compound & space group & theory & result & experimental value \\
\hline
Ac2AsS & R-3m & r2SCAN & calculated E$_{g}$ 0.00 eV & - \\
AlAsO4 & P2/c & r2SCAN & E$_{f}$ -2.14 eV per atom & AlAsO4 (P3121): formation enthalpy -1431.1 kJ/mol (298.15 K) \\